{"compound": "m-HfO₂", "system": "interstitial titanium (Tiᵢ), total spin moment of 1 μB in the +3 charge state and 0 μB in the +2 charge state", "method": "DFT (r2SCAN)", "remark": "the spin is unsure; the host also self-traps holes; such energies were too low in their lab check", "vertical emission energy if radiative (hole capture at charge +2) [eV]": 1.61, "vertical photoionization energy (hole release from charge +3) [eV]": 3.31}